Task: estimate the PBE0-D3(BJ)//ωB97X-D3(BJ) result for the gas-phase dissociative ionization e⁻ + Ni(CO)2(CNMe) → Ni(CO)2⁺ + CNMe + 2 e⁻ (CNMe: methyl isocyanide) (remark: not checked against measurements; the double hybrid and the other functionals disagree).
Answer: thermochemical threshold energy at 0 K 9.11 eV

Q: What does rev-vdW-DF2 on r²SCAN+rVV10 geometries give for the reaction Si-Si + HF → Si-F + H-Si of one molecule with one Si-Si bond in H$_{12}$Si$_{108}$ model of a-Si:H with 10% H (at one 2.36 Å bond picked as typical, with the attacked Si bonded to 4 Si, and the leaving Si to 4 Si at angles of 88°, 102° and 111° to the bond) (remark: barely checked against measurements; a learned potential made the glass; probably about 0.2 eV too low, to judge by coupled cluster on molecules; the highest of 2 saddles)?
A: The activation barrier (from the molecule's lowest state beside the bond) is 0.82 eV.